According to HSE06, an ordered Cd0.5Hg0.5S0.5Se0.5(11-20) slab (#156) (film thickness 6.3 Å) has an electron affinity of 3.93 eV. At the SCAN+rVV10 level, a lutetium oxyselenide(11-20) slab (#194) (film thickness 3.7 Å) shows an electron affinity of 3.22 eV. According to r2SCAN+D4, a sodium aurate(100) slab (#63) (film thickness 7.2 Å) has an electron affinity of 3.59 eV. At the HSE12 level, a Mg5CdS6(010) slab (#12) (film thickness 5.5 Å) shows an electron affinity of 3.59 eV. According to PBEsol+D3, a two-dimensional crystal of HgPF6Br (#1) (1 ML) (remark: doubtful) has an electron affinity of 7.28 eV. At the r2SCAN+rVV10 level, a Ga2BN3(100) slab (#44) (film thickness 4.4 Å) shows an electron affinity of 4.15 eV. At the LDA level, an AlB2P2As(100) slab (#5) (film thickness 10.3 Å) shows an electron affinity of 4.40 eV. According to LDA, a (11-20) slab of ordered Mg0.5Hg0.5I (thickness ≈ 8 Å, indices referred to the ordered cell) has an electron affinity of 3.25 eV. At the LDA level, a Cu2HgGeSSe3(010) slab (#8) (film thickness 12.1 Å) shows an electron affinity of 5.12 eV. At the HSE06 level, the (001) surface of α-Rb2Te (Pnma) (10.9 Å film) shows an electron affinity of 1.30 eV. As measured, Rb2Te (phase not stated) has an electron affinity of 0.5 eV. At the rVV10 level, a two-dimensional crystal of RhTeBr (#12) (1 ML) shows an electron affinity of 4.56 eV. According to LDA, a (10-11) slab of strontium oxide (t ≈ 15 Å, outermost O atoms replaced with S) has an electron affinity of 5.34 eV. According to r2SCAN+D4, a Ba2MgSeO6(110) slab (#225) (film thickness 5.6 Å) has an electron affinity of 3.58 eV. According to LDA, a (110) film of KNa2Sb (about 8 Å thick) has an electron affinity of 3.37 eV. At the HSE06 level, a chalcopyrite zinc germanium nitride(110) slab (film thickness 8.0 Å) shows an electron affinity of 3.88 eV. At the LDA level, a two-dimensional crystal of ordered ZrS0.5Se1.5 (#31) (4 layers thick) (remark: doubtful) shows an electron affinity of 5.46 eV. At the PBEsol level, a two-dimensional crystal of ordered Zr0.5Ti0.5I2 shows an electron affinity of 3.82 eV. At the r2SCAN+rVV10 level, a two-dimensional crystal of ThNAt (#129) (3 layers thick) shows an electron affinity of 2.85 eV. At the PBEsol level, an ordered InSe0.5S0.5(100) slab (#31) (film thickness 10.1 Å) shows an electron affinity of 4.54 eV. At the HISS level, an ordered Zr0.5Ti0.5GeO4(010) slab (#35) (film thickness 9.8 Å) shows an electron affinity of 5.10 eV. At the PBEsol level, an In5GaSb6(100) slab (#5) (film thickness 20.5 Å) shows an electron affinity of 4.22 eV. According to sX-LDA, a (100) slab of TlHF2 (thickness: approx. 9 Å, indexing: ordered cell, substitution: Br for outermost F) has an electron affinity of 4.84 eV. At the LDA level, a neutral vacancy on the vanadium sublattice (v_V) in a sheet of vanadyl phosphate (28-atom host supercell) (remark: doubtful) shows an electron affinity of 7.96 eV. According to r2SCAN, a Zn atom occupying a Cd lattice site (Zn_Cd) in a sheet of cadmium bromide (1 of 12 replaced) has an electron affinity of 3.63 eV. At the PBEsol level, a BaSF(100) slab (#12) (film thickness 8.8 Å) shows an electron affinity of 1.31 eV. At the HSE06 level, the (001) surface of Ba3SiO (Pnma) (3.7 Å film) shows an electron affinity of 1.89 eV. According to HSE06, an ordered Ga0.5Al0.5P0.5Sb0.5(010) slab (#8) (film thickness 6.1 Å) has an electron affinity of 4.33 eV. According to HISS+SOC, a tin monosulfide(001) slab (#129) (film thickness 5.7 Å) has an electron affinity of 2.91 eV. When SnS (Pnma) is measured, the electron affinity is 3.65 eV (single crystal, 300 K, XPS and IPES). According to r2SCAN, the (11-20) surface of ZnReF6 (R-3) (7.8 Å film) has an electron affinity of 4.93 eV. At the HISS level, neutral antisite Pt on the Se sublattice (Pt_Se) (site 3 of 4) in a sheet of Hf2PtSe4Te2 (27-atom host supercell) (remark: doubtful) shows an electron affinity of 4.79 eV. According to HSE06, a MgAl2GeN4(100) slab (#121) (film thickness 6.8 Å) has an electron affinity of 5.91 eV. According to HSE06, a SrPb2Te3(11-20) slab (#164) (film thickness 4.6 Å) has an electron affinity of 2.60 eV.